rhombohedral Sc6InGaN8 (space group R3m); DFT-r2SCAN (remark: doubtful); lattice thermal conductivity in the c direction at 300 K 5.964 W/m·K
hexagonal Sc2Sn (space group P63/mmc); MS0; volume per atom 23 A^3/atom
tetragonal Nb2Pd (space group I4/mcm); MACE-MPA-0 (machine-learned potential); volume per atom 18 A^3/atom
monoclinic CsTlIn2I4 (space group P2/m), ε_[010] = -0.5%, uniaxial; DFT-r2SCAN; orientationally averaged electronic relative permittivity εr,∞ 4.726; orientationally averaged refractive index in the long-wavelength limit 2.174
tetragonal ScRuRh2B (space group P4/mmm); LDA+SOC; mean density of states in a window of roughly ±0.2 eV centred on EF 0.548 states/eV per atom
rhombohedral vanadium(IV) sulfide (space group R3m); PBEsol+DMFT; largest lasting magnetic moment of any d shell in the paramagnetic regime 0.469 μB; max. d-shell μ_inst 1.807 μB; quasiparticle mass enhancement 1.484
hexagonal CaPt2Zn3 (space group P6/mmm); r²SCAN+D3(BJ); enthalpy of formation -0.7 eV/atom
orthorhombic Li2SiS3 (space group Cmc21), pressure: 4 GPa; GW (G0W0@HSE06); calculated energy band gap 5.2 eV